Calculated properties

formula & symmetry & functional & remark & alloy formation enthalpy from the I4/mmm parent compounds Rb2GeI4 and K2GeI4 [meV/atom] \\
\hline
ordered K1.5Rb0.5GeI4 & Amm2 & HSE06 & doubtful: the cell and its end members may not have kept one structure & 0.542 \\